Computed values

[SCAN] LaHfBiO6 in P312: mean electron mass = 0.59 electron masses
[HSE06 hybrid DFT] Sc4Al3N7 in R3m: mean electron mass = 0.40 electron masses
[rVV10] C6H6INO in P21, under 0.5 GPa pressure (remark: doubtful): mean electron mass = 3.95 electron masses
[DFT (PBEsol)] Mg2Sb2O7 in C2/m: mean electron mass = 0.33 electron masses
[r2SCAN+D3(BJ)] C4Cl6Ge2O4Ru in P21/c, under 4 GPa pressure (remark: doubtful): mean electron mass = 6.04 electron masses
[r2SCAN meta-GGA] Fr3RbAu4 in Pmmm: mean electron mass = 0.24 electron masses
[DFT (PBEsol)] BaScAgSe3 in P21/m, +0.8% biaxial strain in the (001) plane: mean electron mass = 0.50 electron masses
[r2SCAN meta-GGA] Mo2S3Te, free-standing 2D crystal: mean electron mass = 0.54 electron masses
[HISS] Y3Cu3SeS5 in P31m: mean electron mass = 0.85 electron masses
[MS2] MgCu2SiSSe3 in Cm, biaxial ε_∥ = -0.8%, (001) plane: mean electron mass = 0.18 electron masses
[r2SCAN meta-GGA] LiCd2GaS4 in I-4, biaxial ε_∥ = +1.5%, (001) plane: mean electron mass = 0.23 electron masses
[HSE06 hybrid DFT] NaGeBiTe3 in P3m1, +2% uniaxial strain along [0001]: mean electron mass = 0.18 electron masses